hybrid DFT (HSE06) predicts that the N-N pair (N_{O}–N_{O}) in theta-aluminium oxide in C2/m (charge +1, spin 1/2, on the O site with 3 Al at a mean 1.79 Å and the O site with 3 Al at a mean 1.79 Å, about C2h symmetry, nucleus: Al with 5 O at 1.85 to 2.00 Å and 1 N at 2.04 Å, 2.04 Å from the atom with the most spin, mean of 2 alike) (remark: this charge is never the stable one; the isotropic part lacks core polarization) has a principal ²⁷Al hyperfine coupling of smallest magnitude of -10.6 MHz, an intermediate-magnitude principal component of A(²⁷Al) of -12.0 MHz and a largest-magnitude principal value of the ²⁷Al hyperfine tensor of -12.2 MHz.

hybrid DFT (HSE06) gives a Tc dopant on an Al site (Tc_{Al}) in aluminum nitride (charge -2, spin 2, about Cs symmetry, nucleus: Al with 4 N at 1.87 to 1.90 Å, 5.09 Å from the atom with the most spin, mean of 2 alike) (remark: the isotropic part lacks core polarization) a principal ²⁷Al hyperfine coupling of smallest magnitude of 3.56 MHz, an intermediate-magnitude principal component of A(²⁷Al) of 3.66 MHz and a largest-magnitude principal value of the ²⁷Al hyperfine tensor of 4.63 MHz.